[r2SCAN+rVV10] Ag16Zn8FeSn7Te8S24 (space group Cm): density = 5.29 g/cm^3, decomposition energy (negative if stable) = 90 meV/atom, cohesive energy of the solid = 3.31 eV atom⁻¹, density of states at the Fermi level = 0.16 per eV per atom
[r2SCAN+rVV10] La3Pd2Cu9 (space group No. 71): density = 8.41 g/cm^3, decomposition energy (negative if stable) = 60 meV/atom, cohesive energy of the solid = 4.44 eV atom⁻¹, density of states at the Fermi level = 0.37 per eV per atom
[r2SCAN+rVV10] Bi3SbSe6 (space group No. 11): density = 6.93 g/cm^3, decomposition energy (negative if stable) = 23 meV/atom, cohesive energy of the solid = 3.02 eV atom⁻¹
[r²SCAN] Zr2IrAl3 (space group R-3m): density = 7.41 g/cm^3, decomposition energy (negative if stable) = 20 meV/atom, cohesive energy of the solid = 5.71 eV atom⁻¹, density of states at the Fermi level = 0.51 per eV per atom
[r²SCAN] Nb12Al3C8 (space group P63/mcm), no spin: density = 6.94 g/cm^3, cohesive energy of the solid = 7.14 eV atom⁻¹, density of states at the Fermi level = 0.263 per eV per atom
[PBEsol] tetragonal pentamolybdenum trisilicide (space group No. 140): density = 8.34 g/cm^3, density of states at the Fermi level = 0.53 per eV per atom; vs expt.: density = 8.24 g/cm³ (tetragonal)
[r²SCAN] Gd5MgAl4 (space group No. 123): density = 6.15 g/cm^3, decomposition energy (negative if stable) = 60 meV/atom, cohesive energy of the solid = 3.96 eV atom⁻¹, density of states at the Fermi level = 0.50 per eV per atom
[r2SCAN+rVV10] Bi8Se9 (space group No. 166): density = 7.82 g/cm^3, decomposition energy (negative if stable) = 4 meV/atom, cohesive energy of the solid = 3.01 eV atom⁻¹, density of states at the Fermi level = 0.04 per eV per atom
[r²SCAN] Hf4CuGe4 (space group No. 12): density = 11.34 g/cm^3, decomposition energy (negative if stable) = 19 meV/atom, cohesive energy of the solid = 5.61 eV atom⁻¹, density of states at the Fermi level = 0.36 per eV per atom
[r2SCANh] Hg4Te2SeS (space group I-42m): density = 7.77 g/cm^3, decomposition energy (negative if stable) = 30 meV/atom
[r²SCAN] Zr9O2N4 (space group No. 165): density = 6.97 g/cm^3, decomposition energy (negative if stable) = 29 meV/atom, cohesive energy of the solid = 6.89 eV atom⁻¹, density of states at the Fermi level = 0.37 per eV per atom
[r²SCAN] Zr5B6 (space group No. 65): density = 6.22 g/cm^3, decomposition energy (negative if stable) = 49 meV/atom, cohesive energy of the solid = 6.78 eV atom⁻¹, density of states at the Fermi level = 0.45 per eV per atom
[r2SCAN+rVV10] K2NiF4-type Sr2MoO4: density = 5.66 g/cm^3, decomposition energy (negative if stable) = -6 meV/atom, cohesive energy of the solid = 5.85 eV atom⁻¹, density of states at the Fermi level = 0.14 per eV per atom
[r2SCAN+rVV10] CeBi2O4Se (space group No. 123): density = 8.82 g/cm^3, decomposition energy (negative if stable) = 18 meV/atom, cohesive energy of the solid = 5.04 eV atom⁻¹
[r2SCAN+rVV10] Sc3PbB (space group No. 221): density = 5.80 g/cm^3, decomposition energy (negative if stable) = -33 meV/atom, cohesive energy of the solid = 5.04 eV atom⁻¹, density of states at the Fermi level = 0.22 per eV per atom
[r²SCAN] CsScW2O8 (space group No. 164): density = 4.64 g/cm^3, decomposition energy (negative if stable) = 9 meV/atom, cohesive energy of the solid = 6.30 eV atom⁻¹